First-principles data

Calculations on tetragonal La<sub>2</sub>Ir<sub>3</sub>AuSb<sub>4</sub> (space group P-4m2, no. 115) with r²SCAN yield an E<sub>form</sub> of -0.73 eV atom⁻¹. With r²SCAN, we obtain for the 119Sn Mössbauer spectrum of CaPd2Sn3 (space group C2/m) a mean isomer shift δ with respect to CaSnO<sub>3</sub> or SnO<sub>2</sub> of 2.00 mm/s. With r²SCAN+rVV10 shifted to the HSE06 gap, we obtain for trigonal KCaRhCl<sub>6</sub> (space group P-31c, no. 163) a direct absorption edge (α = 1 μm⁻¹) of 3.72 eV, a calculated excess of the optical onset over the energy gap of 0.03 eV, a direct absorption edge (α = 10 μm⁻¹) of 3.83 eV, a direct-transition absorption coefficient α(589 nm) of 0.00 per μm and an ideal solar cell efficiency η (thickness L = 0.5 μm, direct absorption) of 0.5 %. Calculations on HfTi2Rh (space group P4/mmm) with r²SCAN yield a Ti NQCC (absolute value) of 3.05 MHz, a maximum titanium nuclear quadrupole resonance (NQR) frequency of 0.653 MHz, an EFG V<sub>zz</sub> (Rh) of -2.34 ×10²¹ V/m² and an EFG asymmetry parameter η at the Rh site of 0.00. With r²SCAN, we obtain for hexagonal VCoB (space group P-62m, no. 189) a V/N of 9.4 Å^3/atom. Calculations on Cs3Ta2AsS11 (space group P21/c) with r²SCAN+rVV10 yield an E_above_hull of 0.0 meV/atom, an E<sub>coh</sub> per atom of 4.32 eV atom⁻¹, a crystallographic density D<sub>x</sub> of 4.12 g cm⁻³ and a heat of formation with spin-orbit effects included of -1.024 eV atom⁻¹. With r²SCAN+rVV10, we obtain for C16H20Cl2FeMnN6O2 (space group P-1) a total magnetic moment per atom of 0.10 μ_B/atom. With r²SCAN+rVV10, we obtain for OsO2F3 (space group Pc) an average Bader volume per Os atom of 9.8 Å³, an average Bader volume per O atom of 14.1 Å³ and an average Bader volume per F atom of 13.0 Å³. With r²SCAN, we obtain for orthorhombic La<sub>4</sub>RhCu<sub>3</sub> (space group Pmm2, no. 25) a stiffness coefficient c<sub>44</sub> of 19.2 GPa, a stiffness coefficient c<sub>55</sub> of 7.4 GPa and a stiffness coefficient c<sub>66</sub> of 8.4 GPa. Calculations on monoclinic Ge<sub>3</sub>AsP<sub>2</sub> (space group C2/m, no. 12) with r²SCAN+rVV10 yield an in-plane effective electron mass m*<sub>e</sub>,∥ of 0.32 m_0, an electron DOS effective mass of 0.73 m_0, an effective density of states in the conduction band at 300 K of 1.6e+19 cm⁻³, an energy separation to the next conduction band of 0.27 eV, an effective mass (holes) of 0.37 m_0 and an intralayer hole effective mass of 0.63 m_0. Calculations on orthorhombic Y<sub>6</sub>Zn<sub>5</sub>Ge (space group Cmmm, no. 65) with r²SCAN yield a modulus of rigidity (G) of 39.1 GPa, a Young modulus of 98.5 GPa, a Poisson coefficient of 0.26, a crystallographic density D<sub>x</sub> of 5.73 g cm⁻³, a bulk modulus B of 68.1 GPa and a universal anisotropy factor A<sub>U</sub> of 0.35. With r²SCAN, we obtain for tetragonal CaPdGa<sub>2</sub>Al<sub>4</sub> (space group P4/mmm, no. 123) a CIE 1976 lightness of 74, a color coordinate a* of 3, a b* (CIELAB color) of -8 and a chroma C* of 8. With r²SCAN shifted to the HSE06 gap, we obtain for trigonal LiAgZrF<sub>6</sub> (space group P-31c, no. 163) a n(E ⊥ c) at 589 nm of 1.53 and a n<sub>c</sub>(589 nm) of 1.52. With r²SCAN, we obtain for Mn22GaC6 (space group P-1) a V/N of 10.7 Å^3/atom. Calculations on triclinic C<sub>12</sub>H<sub>14</sub>O<sub>2</sub> (space group P-1, no. 2) with r²SCAN+rVV10 yield a stiffness coefficient c<sub>11</sub> of 16.4 GPa, a stiffness coefficient c<sub>12</sub> of 8.6 GPa, a stiffness coefficient c<sub>13</sub> of 12.8 GPa, a stiffness coefficient c<sub>22</sub> of 21.3 GPa, a stiffness coefficient c<sub>23</sub> of 11.4 GPa and a stiffness coefficient c<sub>33</sub> of 30.4 GPa. Calculations on hexagonal Y<sub>6</sub>RhAl<sub>2</sub> (space group P-62m, no. 189) with r²SCAN yield a modulus of rigidity (G) of 25.7 GPa, a Young modulus of 67.1 GPa, a Poisson coefficient of 0.31, a crystallographic density D<sub>x</sub> of 4.74 g cm⁻³, a bulk modulus B of 57.4 GPa and a universal anisotropy factor A<sub>U</sub> of 0.37.